Simulation summary

SrGe2 [No. 212] was studied in r2SCAN, where its ΔEf equals -0.51 eV atom⁻¹. LuYAc2S6 [No. 14] was studied in r2SCAN, where its ΔEf equals -2.49 eV atom⁻¹. PbNbS2 [P63/mmc] was studied in r2SCAN+rVV10, where its ΔEf equals -1.06 eV atom⁻¹. Within r2SCAN, Na4Cu4Se3S [No. 99] is found to have a ΔEf of -0.73 eV atom⁻¹. NaAuTe [P63/mmc] (no spin) was studied in r2SCAN+rVV10, where its ΔEf equals -0.57 eV atom⁻¹. Within r2SCAN+U, Be2CrF7 [No. 148] is found to have a ΔEf of -3.31 eV atom⁻¹. Within r2SCAN, Mn2GeP [No. 51] is found to have a ΔEf of -0.33 eV atom⁻¹. Li3Y2P3 [No. 166] was studied in r2SCAN+rVV10, where its ΔEf equals -1.34 eV atom⁻¹. Within r2SCAN, K3CoAs2 [No. 72] (ISPIN = 1) is found to have a ΔEf of -0.26 eV atom⁻¹. Within HSEsol, BiSb3Cl2 [No. 62] is found to have a ΔEf of -0.40 eV atom⁻¹. Within r2SCAN, BaMn2(PO4)2 [No. 1] is found to have a ΔEf of -2.59 eV atom⁻¹. Within r2SCAN, RhVO4 [No. 63] is found to have a ΔEf of -1.82 eV atom⁻¹. La2TmMg [No. 225] was studied in PBE, where its ΔEf equals 0.00 eV atom⁻¹. Within r2SCAN, KCl3 [No. 123] is found to have a ΔEf of -1.15 eV atom⁻¹. KZr2N3 [No. 139] was studied in PBE, where its ΔEf equals -1.30 eV atom⁻¹. Within r2SCAN+rVV10, Cs3CuO3 [No. 12] is found to have a ΔEf of -1.15 eV atom⁻¹.